| Formula | Symmetry | Functional | Result |
|---|---|---|---|
| Pt4RuW | C2/m | r²SCAN | elastic constant (C11) 510 GPa; elastic constant (C12) 198 GPa; elastic constant (C13) 197 GPa; elastic constant (C22) 487 GPa; elastic constant (C23) 179 GPa; elastic constant (C33) 524 GPa |
| Cu2GdSi2 | I4/mmm | r²SCAN | absorption of a small sphere in water (400 to 700 nm) 15 μm²/μm³; absorption of a small sphere in water (700 to 1350 nm) 6.6 μm²/μm³ |